Task: estimate the rVV10 result for Ca3Fe2Si3O12 [Ia-3d].
Answer: E_form -2.73 eV atom⁻¹
Experiment gives Ca3Fe2Si3O12 (Ia-3d) a formation enthalpy of -5771 kJ/mol (andradite, 298 K).

Task: estimate the HSE06+D3 result for Na2In2GeSe6 [Cc, no. 9].
Answer: E_form -0.79 eV atom⁻¹

Q: What does DFT (r2SCAN) give for zinc blende CdTe (remark: of the electrons alone, at long wavelengths)?
A: The refr. index is 2.74 and the optical anisotropy Δn is 0.000.
In experiments on CdTe (F-43m), the refractive index is 2.6 (approximate).

Task: estimate the G₀W₀@r2SCAN result for K2S [Fm-3m] (on the r2SCAN+rVV10 structure).
Answer: calculated direct gap Eg^dir 4.53 eV

Task: estimate the HSEsol result for Bi2CdS4 [C2/m, no. 12].
Answer: calculated direct gap Eg^dir 2.16 eV

Task: estimate the HSE06+D3 result for AlBr3 [P21/c, no. 14].
Answer: calculated direct gap Eg^dir 5.26 eV

Task: estimate the BEEF-vdW result for hexagonal perovskite Ba5Nb4O15.
Answer: E_form -2.98 eV atom⁻¹

Q: What does HSEsol give for Er3Al5O12 [Ia-3d, no. 230] (remark: 4f levels left out)?
A: The calculated direct gap Eg^dir is 6.37 eV.